Simulation summary

AgZn2GaTe4 (space group I-42m) by G₀W₀@r2SCAN (with r2SCAN's spin-orbit coupling added) => smallest direct bandgap in single-shot GW (G₀W₀) with spin–orbit effects 1.63 eV, calculated direct QP gap minus fundamental QP gap (G_0W_0, SOC included) 0.00 eV
AlGe2AsO8 (space group C2/c) by G₀W₀@r2SCAN (with r2SCAN's spin-orbit coupling added) => smallest direct bandgap in single-shot GW (G₀W₀) with spin–orbit effects 4.91 eV, calculated direct QP gap minus fundamental QP gap (G_0W_0, SOC included) 0.00 eV
Rb<sub>4</sub>InHfZr<sub>2</sub>SbO<sub>12</sub> (space group P3m1) by G₀W₀@r2SCAN (with r2SCAN's spin-orbit coupling added) => smallest direct bandgap in single-shot GW (G₀W₀) with spin–orbit effects 5.33 eV, calculated direct QP gap minus fundamental QP gap (G_0W_0, SOC included) 0.00 eV
ordered In<sub>0.5</sub>Al<sub>1.5</sub>Te<sub>3</sub> (space group P3<sub>2</sub>) by G₀W₀@r2SCAN (with r2SCAN's spin-orbit coupling added) => smallest direct bandgap in single-shot GW (G₀W₀) with spin–orbit effects 2.14 eV, calculated direct QP gap minus fundamental QP gap (G_0W_0, SOC included) 0.19 eV
rosiaite (PbSb<sub>2</sub>O<sub>6</sub>) by G₀W₀@r2SCAN (with r2SCAN's spin-orbit coupling added) => smallest direct bandgap in single-shot GW (G₀W₀) with spin–orbit effects 4.34 eV, calculated direct QP gap minus fundamental QP gap (G_0W_0, SOC included) 0.46 eV
CdZn<sub>3</sub>In<sub>2</sub>Al<sub>2</sub>As<sub>4</sub>S<sub>4</sub> (space group Cmm2) by G₀W₀@r2SCAN (with r2SCAN's spin-orbit coupling added) => smallest direct bandgap in single-shot GW (G₀W₀) with spin–orbit effects 1.76 eV, calculated direct QP gap minus fundamental QP gap (G_0W_0, SOC included) 0.00 eV
K3SbO (space group Cm) by G₀W₀@r2SCAN (with r2SCAN's spin-orbit coupling added) => smallest direct bandgap in single-shot GW (G₀W₀) with spin–orbit effects 2.09 eV, calculated direct QP gap minus fundamental QP gap (G_0W_0, SOC included) 0.00 eV
AuScO2 (space group R-3m) by G₀W₀@r2SCAN (with r2SCAN's spin-orbit coupling added) => smallest direct bandgap in single-shot GW (G₀W₀) with spin–orbit effects 3.15 eV, calculated direct QP gap minus fundamental QP gap (G_0W_0, SOC included) 0.00 eV
PbTeSe<sub>3</sub> (space group R3c) by G₀W₀@r2SCAN (with r2SCAN's spin-orbit coupling added) => smallest direct bandgap in single-shot GW (G₀W₀) with spin–orbit effects 1.06 eV, calculated direct QP gap minus fundamental QP gap (G_0W_0, SOC included) 0.00 eV
Ba2YTaO6 (space group I4/m) by G₀W₀@r2SCAN (with r2SCAN's spin-orbit coupling added) => smallest direct bandgap in single-shot GW (G₀W₀) with spin–orbit effects 5.56 eV, calculated direct QP gap minus fundamental QP gap (G_0W_0, SOC included) 0.04 eV
CsAg<sub>2</sub>VSe<sub>3</sub>S (space group Ama2) by G₀W₀@r2SCAN (with r2SCAN's spin-orbit coupling added) => smallest direct bandgap in single-shot GW (G₀W₀) with spin–orbit effects 2.03 eV, calculated direct QP gap minus fundamental QP gap (G_0W_0, SOC included) 0.11 eV
SrPbCdF<sub>6</sub> (space group P-3m1) by G₀W₀@r2SCAN (with r2SCAN's spin-orbit coupling added) => smallest direct bandgap in single-shot GW (G₀W₀) with spin–orbit effects 6.98 eV, calculated direct QP gap minus fundamental QP gap (G_0W_0, SOC included) 1.10 eV
ordered ZnSe<sub>0.25</sub>S<sub>0.75</sub> (space group P-43m) by G₀W₀@r2SCAN (with r2SCAN's spin-orbit coupling added) => smallest direct bandgap in single-shot GW (G₀W₀) with spin–orbit effects 3.30 eV, calculated direct QP gap minus fundamental QP gap (G_0W_0, SOC included) 0.00 eV
Bi3SbSe6 (space group P21/m) by G₀W₀@r2SCAN (with r2SCAN's spin-orbit coupling added) => smallest direct bandgap in single-shot GW (G₀W₀) with spin–orbit effects 1.07 eV, calculated direct QP gap minus fundamental QP gap (G_0W_0, SOC included) 0.05 eV
HfGeO<sub>4</sub> (space group P2<sub>1</sub>/c) by G₀W₀@r2SCAN (with r2SCAN's spin-orbit coupling added) => smallest direct bandgap in single-shot GW (G₀W₀) with spin–orbit effects 5.85 eV, calculated direct QP gap minus fundamental QP gap (G_0W_0, SOC included) 0.00 eV
In<sub>2</sub>Ga<sub>3</sub>Sb<sub>3</sub>As<sub>2</sub> (space group Imm2) by G₀W₀@r2SCAN (with r2SCAN's spin-orbit coupling added) => smallest direct bandgap in single-shot GW (G₀W₀) with spin–orbit effects 0.33 eV, calculated direct QP gap minus fundamental QP gap (G_0W_0, SOC included) 0.00 eV
Zn<sub>2</sub>AlSbSe<sub>2</sub> (space group C222) by G₀W₀@r2SCAN (with r2SCAN's spin-orbit coupling added) => smallest direct bandgap in single-shot GW (G₀W₀) with spin–orbit effects 1.72 eV, calculated direct QP gap minus fundamental QP gap (G_0W_0, SOC included) 0.00 eV
BaPbHf<sub>2</sub>O<sub>6</sub> (space group R3) by G₀W₀@r2SCAN (with r2SCAN's spin-orbit coupling added) => smallest direct bandgap in single-shot GW (G₀W₀) with spin–orbit effects 5.07 eV, calculated direct QP gap minus fundamental QP gap (G_0W_0, SOC included) 0.03 eV
Bi4GeSe7 (space group P-3m1) by G₀W₀@r2SCAN (with r2SCAN's spin-orbit coupling added) => smallest direct bandgap in single-shot GW (G₀W₀) with spin–orbit effects 0.40 eV, calculated direct QP gap minus fundamental QP gap (G_0W_0, SOC included) 0.00 eV
Li<sub>6</sub>AcSb<sub>3</sub> (space group Immm) by G₀W₀@r2SCAN (with r2SCAN's spin-orbit coupling added) => smallest direct bandgap in single-shot GW (G₀W₀) with spin–orbit effects 1.36 eV, calculated direct QP gap minus fundamental QP gap (G_0W_0, SOC included) 0.16 eV
Hg<sub>3</sub>AsS<sub>4</sub>Cl (space group P6<sub>3</sub>mc) by G₀W₀@r2SCAN (with r2SCAN's spin-orbit coupling added) => smallest direct bandgap in single-shot GW (G₀W₀) with spin–orbit effects 2.98 eV, calculated direct QP gap minus fundamental QP gap (G_0W_0, SOC included) 0.47 eV
Ta<sub>3</sub>Ni<sub>5</sub>Sb<sub>5</sub> (space group C2) by G₀W₀@r2SCAN (with r2SCAN's spin-orbit coupling added) => smallest direct bandgap in single-shot GW (G₀W₀) with spin–orbit effects 0.85 eV, calculated direct QP gap minus fundamental QP gap (G_0W_0, SOC included) 0.12 eV
thortveitite-type Sc<sub>2</sub>Ge<sub>2</sub>O<sub>7</sub> (space group C2/m) by G₀W₀@r2SCAN (with r2SCAN's spin-orbit coupling added) => smallest direct bandgap in single-shot GW (G₀W₀) with spin–orbit effects 7.15 eV, calculated direct QP gap minus fundamental QP gap (G_0W_0, SOC included) 0.00 eV
Sr<sub>5</sub>Sn<sub>2</sub>As<sub>6</sub> (space group Pbam) by G₀W₀@r2SCAN (with r2SCAN's spin-orbit coupling added) => smallest direct bandgap in single-shot GW (G₀W₀) with spin–orbit effects 0.90 eV, calculated direct QP gap minus fundamental QP gap (G_0W_0, SOC included) 0.02 eV